{"compound": "a-HfO2 with OH coverage of 6.7 nm⁻²", "system": "surface Hf atom (bonded to 6 O, and to O of the adsorbate; 1.5 Å below the adsorbate-free surface's top heavy atom) beside intact adsorbed HCHO, θ = 0.84 nm⁻²", "method": "HSE06 ΔSCF on r²SCAN+rVV10 geometries", "remark": "its lab check passed, but had no case like this; one small patch, and a learned potential made the glass; at best metastable, as a reacted form is lower; a bond of the surface opens; less sure for a transition metal in a compound", "core-level Hf 4f7/2 binding-energy shift (relative to the substrate's own line) [eV]": 0.95}